When intermetallic YbNi$_4$Cd (F$\bar{4}$3m, no. 216) (-2% biaxial strain in the (111) plane) is calculated with HISS, the mean atomic volume is 14 A^3/atom. When intermetallic MgScAuPt (P4mm, no. 99) is calculated with PBEsol, the elastic Debye temperature θ$_D$ is 243.1 K.